Computed values

At the r²SCAN with half a core hole level, an O atom (neighbours Zn at 2.09 Å (which has 5 O), Ga at 2.11 Å (5 O), In at 2.14 Å (5 O), In at 2.18 Å (5 O)) in amorphous InGaZnO4 (defect-free, quenched sample 2, 1 eV broadening, energy scale calibrated to ZnO's measured peak) (remark: not checked against measurements; a learned potential made the glass) shows a cross section at the 1st of 5 maxima in the O K-edge NEXAFS spectrum of 0.99 Mb, a σ_abs at O K-edge peak 2 of 5 of 0.92 Mb, a σ_abs at the 3rd of 5 O K-edge peaks of 0.96 Mb, an absolute height of the 4th of 5 oxygen K-edge XAS peaks of 0.89 Mb and an absolute height of the 5th of 5 oxygen K-edge XAS peaks of 0.54 Mb.